{"formula": "ZnTe", "sg": "F-43m", "case": "Ga on Zn's site, charge +1, no free-carrier scattering, 1e20 defects/cm³", "xc": "PBEsol (partly with r²SCAN force constants) + T-matrix and Boltzmann transport", "remark": "the same calculation in r2SCAN missed its lab check on dopants that give free carriers; the defect's scattering is probably a little low", "loss of lattice thermal conductivity (LTC) at 300 K [%]": 5.3, "excess thermal resistivity at 300 K [m K/kW]": 2.6}
{"formula": "zincblende InP", "case": "K substitutional on In, off-centre K configuration, q = -2, n_def = 1 × 10^20 cm^-3, phonon–electron scattering omitted", "xc": "r²SCAN + T-matrix and Boltzmann transport", "remark": "this method missed its lab check on dopants that give free carriers; the defect's scattering is probably a little low", "loss of lattice thermal conductivity (LTC) at 300 K [%]": 75, "excess thermal resistivity at 300 K [m K/kW]": 47}
{"formula": "monoclinic HfO2", "case": "Mg in an interstitial position, direction-averaged, q = +2, n_def = 1e20 cm⁻³, carrier-phonon scattering not included", "xc": "HSE06 (partly with r²SCAN force constants) + T-matrix and Boltzmann transport", "remark": "the same calculation in r2SCAN missed its lab check on dopants that give free carriers; the defect's scattering is probably a little low; the host's anharmonic force constants fit less well than usual", "loss of lattice thermal conductivity (LTC) at 300 K [%]": 18, "excess thermal resistivity at 300 K [m K/kW]": 17}
{"formula": "zinc-blende InAs", "sg": "F-43m", "case": "interstitial Mg, charge +2, no free-carrier scattering, 1e20 defects/cm³", "xc": "r²SCAN + T-matrix and Boltzmann transport", "remark": "this method missed its lab check on dopants that give free carriers; the defect's scattering is probably a little low; the host's gap nearly or wholly closes in this functional", "loss of lattice thermal conductivity (LTC) at 300 K [%]": 30, "excess thermal resistivity at 300 K [m K/kW]": 18}
{"formula": "bixbyite In2O3", "sg": "Ia-3", "case": "La on In's site, C2-symmetric In site, charge +2, no free-carrier scattering, 1e20 defects/cm³", "xc": "r²SCAN + T-matrix and Boltzmann transport", "remark": "this method missed its lab check on dopants that give free carriers; the defect's scattering is probably a little low; rough, as an atom is too loosely held to be harmonic", "loss of lattice thermal conductivity (LTC) at 300 K [%]": 46, "excess thermal resistivity at 300 K [m K/kW]": 63}
{"formula": "BN", "sg": "F-43m, No. 216", "case": "Ti in an interstitial position, neutral point defects, number density 1·10²⁰ cm⁻³", "xc": "r²SCAN + T-matrix and Boltzmann transport", "remark": "this method missed its lab check", "loss of lattice thermal conductivity (LTC) at 300 K [%]": 67, "excess thermal resistivity at 300 K [m K/kW]": 2.5}